HISS predicts that a Mg(Si)-F(i) pair in 4H-CSi in P6_3mc (at the h site of Si, total magnetic moment 0 μ_B for q = -1 and 1 μ_B for q = -2, metastable configuration for q = -1) (remark: one charge is never the lowest (negative U); this method missed its lab check) has a trap level Et − Ev (−1/−2) of 2.49 eV and a trap depth Ec − Et (−1/−2) of 1.19 eV.